First-principles data

Task: estimate the r²SCAN result for Li3RuRh (R3m).
Answer: formation energy 0.01 eV per atom

Task: estimate the r2SCAN+rVV10 result for Th₅As₆Br₂ (C2).
Answer: formation energy -1.45 eV per atom

Q: What does PBE give for cubic caesium lead fluoride (Pm-3m)?
A: The density is 5.58 g/cm³, the energy above competing phases is 5 meV/atom and the cohesive energy is 3.94 eV/atom.
When it is measured, the density is 6 g/cm³.

Task: estimate the r2SCAN+rVV10 result for CsPaSe3 (R-3m).
Answer: density 5.59 g/cm³, energy above competing phases 31 meV/atom and cohesive energy 4.76 eV/atom

Task: estimate the PBE result for CrCoB (Fmmm).
Answer: largest atomic moment 0.80 μB, magnetisation 0.41 T, size of the spin polarisation at Fermi level 1 % and lead of parallel spins over the best other order 18 meV per magnetic atom

Q: What does HSE06 give for Rb₂CuInI₆ (P1)?
A: The calculated least direct gap is 1.55 eV.

Task: estimate the r2SCAN+U result for zinc metavanadate (I4/mmm).
Answer: magnetic moment 0.00 μB per atom

Q: What does PBE give for YFe₂Co₃ (P6/mmm)?
A: The density is 7.38 g/cm³, the cohesive energy is 4.99 eV/atom and the states at Fermi level is 0.63 per eV per atom.